Ti$_{3}$SiN (space group Cmcm) / DFT-r2SCAN / bulk modulus B: 189 GPa
Er$_{4}$Ni$_{3}$Ir (space group Pmm2) / DFT-r2SCAN / bulk modulus B: 95 GPa
ThSi2-type yttrium disilicide (space group I4$_{1}$/amd) / DFT-r2SCAN / bulk modulus B: 91 GPa
Cu2Ag7 (space group I4/mmm) / DFT-r2SCAN / bulk modulus B: 112 GPa
ullmannite-type PdSbTe / DFT-PBEsol / bulk modulus B: 95 GPa
KPd$_{2}$Pb$_{2}$ (space group C2/m) / DFT-r2SCAN / bulk modulus B: 41 GPa
NaSrLaF$_{6}$ (space group P3) / DFT-r2SCAN / bulk modulus B: 71 GPa
Mg2InSbN4 (space group Pc) / DFT-r2SCAN / bulk modulus B: 129 GPa
TaNb$_{4}$C$_{4}$ (space group C2/m) / r²SCAN+rVV10 / bulk modulus B: 261 GPa
Ta3Sb (space group Pm-3n) / DFT-r2SCAN / bulk modulus B: 199 GPa
Pd$_{2}$B (space group Pnnm) / DFT-r2SCAN / bulk modulus B: 186 GPa
InAlTe$_{3}$ (space group Cc) / DFT-r2SCAN / bulk modulus B: 23 GPa